Calculated properties

- Li3VO4 (Pmn21): derived from HSE06, and from the study of self-trapping (r2SCAN, with the carrier's self-interaction removed), with any spin-orbit correction calculated bandgap with any SOC correction, minus the depth of the hole polaron level 3.95 eV
- Rb₂CN₂ (rubidium cyanamide) (C2/m): derived from HSE06, and from the study of self-trapping (r2SCAN, with the carrier's self-interaction removed), with any spin-orbit correction calculated bandgap with any SOC correction, minus the depth of the hole polaron level 3.02 eV